Ba4Br2SnTe [P2/m, #10]; r2SCAN+rVV10; absorptive part of the interband relative permittivity at 0.5 eV 4.2; absorptive part of the interband relative permittivity at 0.75 eV 4.7; absorptive part of the interband relative permittivity at 1 eV 5.9; absorptive part of the interband relative permittivity at 1.25 eV 5.0; absorptive part of the interband relative permittivity at 1.5 eV 5.3; absorptive part of the interband relative permittivity at 2 eV 4.3
LaPtGe (lanthanum platinum germanide) [I41md, #109]; r2SCAN; absorptive part of the interband relative permittivity at 3 eV 12; absorptive part of the interband relative permittivity at 5 eV 9.3
Mg2P2Ru5Si [P4/mbm, #127]; r2SCAN; absorptive part of the interband relative permittivity at 3 eV 12; absorptive part of the interband relative permittivity at 5 eV 8.6
intermetallic Y3Ru2Au [P4/mmm, #123]; r2SCAN; absorptive part of the interband relative permittivity at 3 eV 9.8; absorptive part of the interband relative permittivity at 5 eV 8.7
intermetallic Mg2Co3Sn [R-3m, #166]; r2SCAN; absorptive part of the interband relative permittivity at 3 eV 11; absorptive part of the interband relative permittivity at 5 eV 8.6
intermetallic DyHg2 [P6/mmm, #191]; r2SCAN; absorptive part of the interband relative permittivity at 0.5 eV 18; absorptive part of the interband relative permittivity at 0.75 eV 18; absorptive part of the interband relative permittivity at 1 eV 21; absorptive part of the interband relative permittivity at 1.25 eV 25; absorptive part of the interband relative permittivity at 1.5 eV 20; absorptive part of the interband relative permittivity at 2 eV 18
HfNi5 [F-43m]; r2SCAN; absorptive part of the interband relative permittivity at 3 eV 12; absorptive part of the interband relative permittivity at 5 eV 9.7
SiTeSe [C2/m]; r2SCAN+rVV10; absorptive part of the interband relative permittivity at 3 eV 2.7; absorptive part of the interband relative permittivity at 5 eV 9.1